First-principles data

Formula & Space group & System & Method & Remark & Substitution energy [eV] \\
\hline
rhombohedral Ta$_2$NbWC$_3$ & R3m, no. 160 & $\mathrm{Ti_{Nb}}$ center, site fraction 1/4 & SCAN+rVV10 & doubtful: it includes the strain energy of another functional's geometry & -0.93 \\
orthorhombic AgInTe$_2$ & Pna2$_1$, no. 33 & $\mathrm{Pb_{In}}$ center, site fraction 1/8 & DFT-HSE06 & doubtful: it includes the strain energy of another functional's geometry & 1.18 \\
hexagonal Gd$_2$Ni$_{12}$As$_7$ & P$\bar{6}$, no. 174 & $\mathrm{Y_{Gd}}$ center (15-fold site), site fraction 1/4 & DFT-r2SCAN & - & -0.14 \\
orthorhombic SnGe$_2$Si$_3$N$_8$ & Imm2, no. 44 & $\mathrm{O_{N}}$ center (next to 2 Ge and 2 Si), site fraction 1/16 & DFT-r2SCAN & - & -0.47 \\
Au3Ag & Cmmm & Cu substituting for Ag, 1 in 8 & SevenNet-0 (machine-learned potential) & - & 0.22 \\
monoclinic CdHg$_2$Te$_3$ & Pm, no. 6 & $\mathrm{Ga_{Hg}}$ center (site 3 of 4), site fraction 1/8 & DFT-PBEsol & - & 0.18 \\
Hf3Zr2Se7Te3 & P3m1 & I substituting for Se (site 6 of 7), 1 in 21 & SevenNet-l3i5 (machine-learned potential) & doubtful: it includes the strain energy of another functional's geometry & 0.53 \\
tetragonal HfTa$_2$N & P4/nmm, no. 129 & $\mathrm{Sn_{Hf}}$ center, site fraction 1/8 & BEEF-vdW & doubtful: it includes the strain energy of another functional's geometry & 5.12 \\
NbMo2ReS8 & Pmm2 & Se substituting for S (next to 1 Mo and 2 Re), 1 in 16 & r²SCAN+D3(BJ) & doubtful: the cells may differ in a second way, such as a distortion that only some of them made, so their differences needn't come from the stated change & 0.34 \\
HfTi$_2$Te$_6$ & - & $\mathrm{Al_{Ti}}$ center in a sheet, site fraction 1/8 & DFT-HSE06 & - & 1.60 \\
rhombohedral ZrMoN$_2$ & R$\bar{3}$, no. 148 & $\mathrm{Sc_{Zr}}$ center (site 2 of 2), site fraction 1/12 & TM & doubtful: it includes the strain energy of another functional's geometry & -0.02 \\
cubic ScZrRuIr & F$\bar{4}$3m, no. 216 & $\mathrm{Hf_{Sc}}$ center, site fraction 1/8 & DFT-HSE06 & - & 0.43 \\
rhombohedral Mg$_2$Cu$_3$Ge & R$\bar{3}$m, no. 166 & $\mathrm{Al_{Ge}}$ center, site fraction 1/4 & TM & doubtful: it includes the strain energy of another functional's geometry & -0.14 \\
MoSi2-type Ti$_2$Pd & I4/mmm, no. 139 & $\mathrm{Mo_{Ti}}$ center, site fraction 1/18 & MACE-MPA-0 (machine-learned potential) & - & 0.95 \\
tetragonal Ba$_2$Au & I4/mmm, no. 139 & $\mathrm{Sr_{Ba}}$ center, site fraction 1/18 & DFT-PBEsol & - & 0.01 \\
tetragonal Ti$_9$NbZn$_2$ & P4/mmm, no. 123 & $\mathrm{Mg_{Ti}}$ center (site 2 of 4), site fraction 1/18 & SG4 & doubtful: it includes the strain energy of another functional's geometry & 0.61 \\
NiAs-type AlAs & P6$_3$/mmc, no. 194 & $\mathrm{Si_{Al}}$ center, site fraction 1/18 & DFT-HSE06 & - & 1.15 \\
NiAs-type TiSe & P6$_3$/mmc, no. 194 & $\mathrm{I_{Se}}$ center, site fraction 1/18 & PET-OMAD-S (machine-learned potential) & - & 2.11 \\
cubic Ta$_3$Sn & Pm$\bar{3}$n, no. 223 & $\mathrm{Hf_{Ta}}$ center, site fraction 1/24 & DFT-PBEsol & - & 0.00 \\
CaMgIn & I4/mmm & Zn substituting for Mg, 1 in 10 & DFT-HSE06 & - & 0.21 \\
YSc4In3N8 & C2/m & P substituting for N (next to 2 In, 2 Sc and 2 Y), 1 in 16 & MS0 & doubtful: it includes the strain energy of another functional's geometry & 2.90 \\
BaAgAuS2 & C2/m & Cd substituting for Au, 1 in 6 & MS1 & doubtful: it includes the strain energy of another functional's geometry & 0.75 \\
cubic Zr$_3$Au$_2$Al & Fd$\bar{3}$m, no. 227 & $\mathrm{Sc_{Zr}}$ center, site fraction 1/12 & DFT-HSE06 & doubtful: it includes the strain energy of another functional's geometry & -0.39 \\
tetragonal NbIr & P4/mmm, no. 123 & $\mathrm{Cd_{Ir}}$ center, site fraction 1/16 & TM & doubtful: it includes the strain energy of another functional's geometry & 1.53 \\